zinc blende germanium carbide (space group F-43m) by DFT (PBEsol) => hole conductivity effective mass (directional harmonic mean) 0.339 mₑ
tetragonal O6Sn2TiZr (space group I4mm) by MS2 => hole conductivity effective mass (directional harmonic mean) 0.462 mₑ
monoclinic S4Se2Sn3 (space group Cm) by DFT (LDA) => hole conductivity effective mass (directional harmonic mean) 1.083 mₑ
orthorhombic CdPbS6Zr2 (space group Pmm2) by DFT (PBEsol) (remark: doubtful) => hole conductivity effective mass (directional harmonic mean) 0.756 mₑ
orthorhombic AsO4P (space group Pnma), -3% biaxial strain in the (100) plane by GLLB-SC => hole conductivity effective mass (directional harmonic mean) 2.583 mₑ
tetragonal Ga2InP3 (space group I-4m2) by PBE+SOC => hole conductivity effective mass (directional harmonic mean) 0.231 mₑ
trigonal AlGa2N3 (space group P3m1), at 3 GPa by GLLB-SC => hole conductivity effective mass (directional harmonic mean) 0.655 mₑ
trigonal CdMg3Te6Zn2 (space group P3m1) by MS2 => hole conductivity effective mass (directional harmonic mean) 0.382 mₑ
tetragonal barium aluminum tantalate (space group P4/mmm), on the lattice of Sr2AlTaO6 by DFT (PBE) (remark: doubtful) => hole conductivity effective mass (directional harmonic mean) 1.403 mₑ
alpha-germanium nitride, -0.75% uniaxial strain along [1-100] by DFT (PBEsol) (remark: doubtful) => hole conductivity effective mass (directional harmonic mean) 1.367 mₑ
monoclinic InN7Sc4Y2 (space group Cm) by mBJ => hole conductivity effective mass (directional harmonic mean) 0.716 mₑ
Cd3Zn3STe5 (space group Cm), -1.5% biaxial strain in the (001) plane by DFT (PBEsol) => hole conductivity effective mass (directional harmonic mean) 0.183 mₑ, elastic strain energy 4.072 meV per atom, average of the two in-plane principal stresses (tension taken as positive) -1.391 GPa
cubic CO4Si (space group F-43m) by DFT (PBEsol) (remark: doubtful) => hole conductivity effective mass (directional harmonic mean) 1.422 mₑ
hafnium dibromide, isolated sheet by DFT (PBEsol) (remark: doubtful) => hole conductivity effective mass (directional harmonic mean) 0.846 mₑ
hexagonal BGaNP (space group P-6m2), -0.5% biaxial strain in the (0001) plane by DFT (LDA) => hole conductivity effective mass (directional harmonic mean) 0.201 mₑ, elastic strain energy 1.544 meV per atom, average of the two in-plane principal stresses (tension taken as positive) -3.092 GPa
monoclinic Cd4HgMg3Se8 (space group Pm), +1% biaxial strain in the (010) plane by DFT (LDA) => hole conductivity effective mass (directional harmonic mean) 0.238 mₑ, elastic strain energy 1.065 meV per atom, average of the two in-plane principal stresses (tension taken as positive) 0.727 GPa